First-principles data

Within DFT-LDA, tetragonal HfTiSi2O8 in I-4m2, #119 ((001)-plane biaxial strain: +2.4%) is found to have a theoretical energy gap of 2.3 eV.